Simulation summary

When TiLi2TeO6 (R3) is calculated with r2SCAN meta-GGA, the directional harmonic mean hole mass ⟨1/mh*⟩⁻¹ is 3.315 m_0.